First-principles data

monoclinic ZrO<sub>2</sub> [#14], pair made of substitutional Cl on the O site and substitutional C on the O site, charge -2, spin 1/2, on the O site with 4 Zr at a mean 2.21 Å and the O site with 3 Zr at a mean 2.09 Å, about C1 symmetry, nucleus: Zr with 7 O at 2.02 to 2.31 Å, 3.27 Å from the atom with the most spin; r2SCAN on HSE06 geometries (remark: hardly checked against measurements for such a metal; the orbital term is left out, and may be large; the isotropic part lacks core polarization; in a test radical the isotropic part was over 25% off the all-electron value); axial hyperfine parameter b of ⁹¹Zr (defined by A∥ = a + 2b) -0.61 MHz